formula & space group & system & functional & remark & result & experimental value \\
\hline
Ru$_7$Ge$_2$Si$_5$ & P4/mmm & - & PET-OMat-S (machine-learned potential) & - & ΔH$_f$ -0.50 eV atom⁻¹ & - \\
Pd$_2$AuIn & P4/mmm & - & rev-vdW-DF2 & - & density of states N(E) averaged over approximately E$_F$ ± 0.4 eV 0.229 states/eV per atom & - \\
ordered InP$_{0.5}$As$_{0.5}$ & Pca2$_1$ & (100) surface plane, slab thickness = 10.9 Å & r2SCAN+SOC & doubtful: it includes the strain energy of another functional's geometry & γ$_{surf}$ 0.53 J/m² & - \\
NbAlC & P4/nmm & - & PBEsol+DMFT & - & largest lasting magnetic moment of any d shell in the paramagnetic regime 0.068 μ_B; largest equal-time local magnetic moment of any d shell 1.671 μ_B; quasiparticle mass enhancement 1.043 & - \\
GeP & R-3m & - & rVV10 & - & ΔH$_f$ 0.01 eV atom⁻¹ & GeP (C2/m): formation enthalpy = -21 kJ/mol (298.15 K) \\
Ba$_2$AuSb & P4/mmm & - & r2SCAN-L & doubtful: it includes the strain energy of another functional's geometry & ΔH$_f$ -1.01 eV atom⁻¹ & - \\
NaRhS$_2$ & P$\bar{3}$m1 & (11$\bar{2}$0) surface plane, slab thickness = 7.2 Å & HSE12s & doubtful: it includes the strain energy of another functional's geometry & γ$_{surf}$ 1.09 J/m² & - \\
WMo$_3$S$_6$Te$_2$ & P$\bar{6}$m2 & neutral S vacancy (V$_{\mathrm{S}}$) (site 1 of 3), 36-atom host supercell & r2SCAN+rVV10 & - & average outward displacement of the defect's nearest neighbors 0.028 Å; maximum host-atom displacement Δr$_{max}$ 0.114 Å & - \\
Y3AlN4 & Pm-3m & - & HSE06 & - & computed bandgap energy 0.69 eV & - \\
LaCu4In & F-43m & Sr substituting for La, 1 in 4 & PBEsol & - & substitution energy E$_{sub}$ 0.79 eV & - \\
Y$_3$Rh$_2$AuIn$_3$ & P$\bar{6}$2m & - & r2SCAN-L & - & density of states N(E) averaged over approximately E$_F$ ± 0.4 eV 0.625 states/eV per atom & - \\
BaBi$_2$O$_6$ & P$\bar{3}$1m & (10$\bar{1}$1) surface plane, slab thickness = 14.8 Å & LDA & - & ionisation energy 6.63 eV & - \\
CoPtCuAl$_5$ & P4mm & - & HSE06 & doubtful: it includes the strain energy of another functional's geometry & ΔH$_f$ -0.46 eV atom⁻¹ & - \\
Mg2ZnSSe2 & Cmc21 & Hg substituting for Zn, 1 in 8 & PBEsol & - & computed largest energy gap near the Fermi level 2.198 eV; computed highest occupied to lowest unoccupied eigenvalue gap 2.198 eV & - \\
MoIr$_2$ & I4$_1$/amd & - & SCAN+rVV10 & doubtful: it includes the strain energy of another functional's geometry & ΔH$_f$ -0.34 eV atom⁻¹ & - \\
Pd$_2$Ni & I4/mmm & (100) surface plane, slab thickness = 4.1 Å & r²SCAN & - & γ$_{surf}$ 1.89 J/m² & - \\
AuSb & R-3m & Bi substituting for Sb, 1 in 14 & HSE06 & - & density of states N(E) averaged over approximately E$_F$ ± 0.4 eV 0.371 states/eV per atom & - \\
Zn$_6$S$_5$Te & C2 & (100) surface plane, slab thickness = 11.6 Å & r2SCAN+D3(BJ)-ATM & - & computed lowest direct bandgap 2.421 eV & - \\
AuIn2 & I4/mcm & - & r2SCAN+SOC & - & density of states N(E) averaged over approximately E$_F$ ± 0.4 eV 0.343 states/eV per atom & - \\
Au$_3$Sn & Cmcm & - & SG4 & doubtful: it includes the strain energy of another functional's geometry & ΔH$_f$ -0.03 eV atom⁻¹ & - \\
MoPd2 & Cmcm & - & MEAM (force field) & - & volume per atom 14.9 Å3/atom & - \\
RaAgPoF & P4/nmm & - & HSE06 & - & computed lowest direct bandgap 1.304 eV & - \\
V$_4$In$_2$CN & P$\bar{3}$m1 & - & PBEsol & - & C$_{33}$ 290.3 GPa; C$_{44}$ 107.8 GPa; Poisson's ratio (Voigt–Reuss–Hill average) 0.252; longitudinal acoustic velocity (polycrystalline average) 6.414 km s⁻¹; polycrystalline transverse sound velocity 3.696 km s⁻¹; elastic Debye temperature θ$_D$ 521.3 K & - \\
Nb$_3$Ni$_5$Sb$_5$ & C2 & (100) surface plane, slab thickness = 13.8 Å & r²SCAN & - & average nearest-neighbor distance ⟨d$_{NN}$⟩ 2.461 Å; film thickness measured between the outermost atomic centers 12.97 Å; shortest interatomic distance 2.414 Å & - \\